DFT results

compound	symmetry	case	functional	result
CsC	#62	P substitutional on C (6-fold site), sublattice concentration 1/16	BLYP	net magnetic moment of the simulation cell (spin only) 1.002 Bohr magnetons; maximum local spin moment 0.222 Bohr magnetons
Zr2CoGe	P21/m	(001) surface, 6.9 Å film	DFT-HSE06	calculated band gap 0.00 eV
ordered Ta<sub>0.6</sub>Nb<sub>0.4</sub>C	#71	(001) surface plane, t<sub>film</sub> = 15.7 Å	DFT-PBEsol	electron work function 4.21 eV
AuSnBi	F-43m	(110) surface, 9.7 Å film	DFT-r2SCAN	average distance from each atom to its closest neighbor 2.829 Å; z<sub>max</sub> − z<sub>min</sub> of the slab's atomic positions 8.000 Å; shortest interatomic distance 2.763 Å
Co<sub>2</sub>Ge<sub>3</sub>O<sub>8</sub>	#12	(100) surface plane, t<sub>film</sub> = 9.5 Å	HISS	net magnetization 0.46 μ_B/atom
MgCd<sub>2</sub>HgTe<sub>4</sub>	#38	Ga substitutional on Cd, sublattice concentration 1/8	DFT-PBEsol	ΔE<sub>sub</sub> 0.85 eV
MoPd<sub>4</sub>	#166	-	SOGGA	mean density of states in a window of roughly ±0.4 eV centred on E<sub>F</sub> 1.189 states/eV per atom
K<sub>2</sub>Li<sub>2</sub>ThS<sub>4</sub>	#12	-	DD-RSH-CAM	calculated widest band gap in the vicinity of the Fermi level 4.316 eV; calculated occupied-unoccupied gap 4.316 eV
Ti<sub>2</sub>WMoC<sub>3</sub>	#1	Nb substitutional on Mo, sublattice concentration 1/4	DFT-r2SCAN	ΔE<sub>sub</sub> -0.67 eV
ZrPt<sub>2</sub>Se<sub>5</sub>Te	#8	sheet, number of layers: 2	HSE06+D3	cleavage energy 0.29 J/m2
lead hexafluorozirconate	#67	(110) surface plane, t<sub>film</sub> = 6.2 Å	DFT-r2SCAN	electron affinity χ 2.60 eV
IrPTe	#198	(001) surface plane, t<sub>film</sub> = 12.0 Å	SG4	electron affinity χ 4.48 eV